Computed values

Formula & Space group & Case & Theory & Lowest zone-center optical phonon frequency (negative if imaginary) [cm⁻¹] \\
\hline
InGa5As6 & P31m & +3% uniaxial strain along [11-20] & MACE-MPA-0 (machine-learned potential) & 54.88 \\
C$_{2}$ClNO & P-1, #2 & - & PET-OMAD-S+D3(BJ) (machine-learned potential) & 57.96 \\
In$_{7}$P$_{4}$Sb$_{3}$ & R3m, #160 & - & PBEsol & 22.11 \\
In3AlPAs3 & R3m & -1.5% uniaxial strain along [1-100] & r²SCAN & 38.16 \\
Mo6SiAs & Pm-3 & - & PET-MAD-S 1.6 (machine-learned potential) & 122.2 \\
Ca$_{2}$MgS$_{3}$ & P-3m1, #164 & - & PET-MAD-S 1.6 (machine-learned potential) & 128.5 \\
Pt2Pd3 & I4/mmm & +1.5% biaxial strain in the (110) plane & EAM (force field) & 56.34 \\
CeC2 & I4/mmm & - & r²SCAN & 322.9 \\